DFT results

Sr3Ga2P4 (C2/c) was studied in r2SCAN, where its atomic volume equals 25 Å³ per atom. Within r²SCAN+rVV10, tetragonal ScAgSe₂ (#109) is found to have an atomic volume of 22 Å³ per atom. Within r²SCAN+U, cubic CrCuTl₂Br₆ (#225) is found to have an atomic volume of 27 Å³ per atom. tetragonal Co₄V₅Ge₄ (#121) was studied in r2SCAN, where its atomic volume equals 13 Å³ per atom.